- NaBeP (space group P4/nmm): LAK reciprocal of the direction-averaged inverse hole effective mass 0.406 m₀